ordered Ga₀.₅Al₀.₅P₀.₅Sb₀.₅ (R3m, no. 160), germanium-on-gallium substitution (Ge_Ga), 1 in 7 | PBEsol | lattice constant a 4.073 Å | c lattice constant 20.54 Å | avg. dopant–NN distance (4 neighbors) 2.581 Å | volume change per atom -0.149 %
ordered Ba₀.₅Sr₀.₅Hf₀.₅Ti₀.₅O₃ (F4̄3m, no. 216) | PBE | lattice constant a 8.159 Å